DFT results

At the r²SCAN level, ordered Mg$_{0.5}$Zn$_{0.5}$Zr$_3$ (space group No. 123) shows a unscreened plasma energy of free electrons of 2.93 eV, a lowest plasmon of 15.97 eV, a plasmonic quality −ε1/ε2 at 633 nm of 0.33, a sunlight absorbed by an opaque piece of 37 %, a daylight through a 10 nm film of 24 % and a width of hyperbolic range of 0.00 eV.
At the r²SCAN level, Ta$_4$IrC$_2$ (space group No. 63) shows a unscreened plasma energy of free electrons of 3.78 eV, a least unscreened plasma energy over polarisations of 2.85 eV, a lowest plasmon of 22.49 eV, a sunlight absorbed by an opaque piece of 41 %, a daylight through a 10 nm film of 21 % and a width of hyperbolic range of 0.00 eV.
According to r²SCAN, Dy$_5$Si$_3$B (space group No. 193) has a unscreened plasma energy of free electrons of 2.24 eV, a least unscreened plasma energy over polarisations of 1.70 eV, a lowest plasmon of 14.84 eV, a sunlight absorbed by an opaque piece of 50 %, a daylight through a 10 nm film of 31 % and a width of hyperbolic range of 0.00 eV.
At the r²SCAN level, Ti$_7$TaC$_8$ (space group No. 225) shows a unscreened plasma energy of free electrons of 4.50 eV, a lowest plasmon of 11.81 eV, a sunlight absorbed by an opaque piece of 51 %, a daylight through a 10 nm film of 26 % and a mean interband ε2 from 800 to 2500 nm of 11.
At the r²SCAN+rVV10 level, Ag2GaTeSe4 (space group P1) shows a unscreened plasma energy of free electrons of 1.76 eV, a least unscreened plasma energy over polarisations of 1.18 eV, a lowest plasmon of 16.12 eV, an interband onset of 0.35 eV, a sunlight absorbed by an opaque piece of 65 % and a daylight through a 10 nm film of 34 %.
At the r²SCAN level, UNi2Al3 (space group P6/mmm) shows a unscreened plasma energy of free electrons of 3.00 eV, a least unscreened plasma energy over polarisations of 2.07 eV, a lowest plasmon of 16.36 eV, a sunlight absorbed by an opaque piece of 43 %, a daylight through a 10 nm film of 27 % and a width of hyperbolic range of 0.00 eV.
According to r²SCAN, ScRuGa$_3$ (space group No. 221) has a unscreened plasma energy of free electrons of 3.62 eV, a lowest plasmon of 16.74 eV, a sunlight absorbed by an opaque piece of 46 %, a daylight through a 10 nm film of 20 % and a mean interband ε2 from 800 to 2500 nm of 23.
At the r²SCAN level, Ni$_3$Si (space group No. 59) shows a unscreened plasma energy of free electrons of 4.67 eV, a least unscreened plasma energy over polarisations of 4.19 eV, a lowest plasmon of 19.91 eV, a plasmonic quality −ε1/ε2 at 633 nm of 0.35, a sunlight absorbed by an opaque piece of 37 % and a daylight through a 10 nm film of 27 %.
At the r²SCAN level, Sr2Ag3In4Ge (space group P-4m2) shows a unscreened plasma energy of free electrons of 4.75 eV, a least unscreened plasma energy over polarisations of 3.40 eV, a lowest plasmon of 10.91 eV, a plasmonic quality −ε1/ε2 at 633 nm of 0.68, a sunlight absorbed by an opaque piece of 34 % and a daylight through a 10 nm film of 32 %.
According to r²SCAN, Y2InGe2 (space group P4/mbm) has a unscreened plasma energy of free electrons of 3.63 eV, a least unscreened plasma energy over polarisations of 3.44 eV, a lowest plasmon of 14.53 eV, a plasmonic quality −ε1/ε2 at 633 nm of 0.10, a sunlight absorbed by an opaque piece of 44 % and a daylight through a 10 nm film of 23 %.
At the r²SCAN level, Y$_2$FeB$_{10}$ (space group No. 55) shows a unscreened plasma energy of free electrons of 2.47 eV, a least unscreened plasma energy over polarisations of 1.89 eV, a lowest plasmon of 20.41 eV, a sunlight absorbed by an opaque piece of 61 %, a daylight through a 10 nm film of 34 % and a width of hyperbolic range of 0.15 eV.
At the r²SCAN level, YAl$_2$Ge (space group No. 123) shows a unscreened plasma energy of free electrons of 6.61 eV, a least unscreened plasma energy over polarisations of 6.44 eV, a lowest plasmon of 15.43 eV, a plasmonic quality −ε1/ε2 at 633 nm of 0.42, a sunlight absorbed by an opaque piece of 28 % and a daylight through a 10 nm film of 16 %.
At the r²SCAN level, GdFe$_2$B$_2$ (space group No. 139) shows a unscreened plasma energy of free electrons of 3.46 eV, a least unscreened plasma energy over polarisations of 3.31 eV, a lowest plasmon of 14.24 eV, a sunlight absorbed by an opaque piece of 47 %, a daylight through a 10 nm film of 28 % and a width of hyperbolic range of 0.00 eV.
According to r²SCAN, BaFeSi3 (space group I4mm) has a unscreened plasma energy of free electrons of 4.09 eV, a least unscreened plasma energy over polarisations of 2.91 eV, a lowest plasmon of 14.13 eV, a sunlight absorbed by an opaque piece of 44 %, a daylight through a 10 nm film of 29 % and a width of hyperbolic range of 0.00 eV.
At the r²SCAN level, LaMgPt$_2$P$_2$ (space group No. 164) shows a unscreened plasma energy of free electrons of 4.26 eV, a least unscreened plasma energy over polarisations of 1.65 eV, a lowest plasmon of 16.07 eV, a sunlight absorbed by an opaque piece of 50 %, a daylight through a 10 nm film of 40 % and a width of hyperbolic range of 0.00 eV.
According to r²SCAN, Ba2RhHfO6 (space group Fm-3m) has a unscreened plasma energy of free electrons of 1.76 eV, a lowest plasmon of 0.83 eV, a width of clear window above plasmon of 1.00 eV, a sunlight absorbed by an opaque piece of 81 %, a daylight through a 10 nm film of 82 % and a mean interband ε2 from 800 to 2500 nm of 0.17.